Calculated properties

Calculations on C-site Si at the C-core 90° partial (Shockley type, basal plane) in SiC in P6_3mc (4H polytype, Burgers vector 1/3⟨1-100⟩, line along ⟨11-20⟩, glide plane (0001), core structure: glide set, with the double-period reconstruction, one defect per 12.3 Å of line) with r2SCAN (remark: this method missed its lab check in Si) yield a binding energy to the dislocation (positive = attractive) at a Fermi level 0.48 eV above the VBM of 3.10 eV and a binding energy to the dislocation (positive = attractive) at a Fermi level 2.4 eV above the VBM of 3.06 eV.